Calculated properties

With HSE06 ΔSCF on r2SCAN+rVV10 geometries, we obtain for a surface Hf atom (bonded to 5 O and N, and to F of the adsorbate; 1.1 Å below the adsorbate-free surface's top heavy atom; Hf-O 2.02 to 2.31 Å, Hf-N 2.23 Å, Hf-adsorbate F 2.01 Å) beside reacted ClF3 (split into ClF (with no bond to the surface) and 2 × F (on Hf)) on aminated (001) surface of monoclinic HfO₂ with 3.8 bridging NH₂ and 3.8 bridging OH groups per nm² (coverage 0.95 × 10¹⁴ cm⁻²) (remark: its lab check passed, but had no case like this; the surface is metastable, as it has a lower form; its calibration, in a metal, may not carry over; other products may be lower; less sure for a transition metal in a compound) a Hf 4f7/2 binding energy (referenced to the vacuum level of the adsorbate-free surface, calibrated to one measured line) of 20.65 eV.